Simulation summary

* MgZnO<sub>2</sub> (space group P3m1): rigid-ion Morse (force field) shear modulus (Hill average) 34.36 GPa, Young's modulus (Hill average) 94.92 GPa, energy relative to the Cm structure 0.61 meV/atom, Poisson's ratio (Hill average) 0.382, longitudinal speed of sound in a polycrystal 6.484 km/s, transverse speed of sound in a polycrystal 2.838 km/s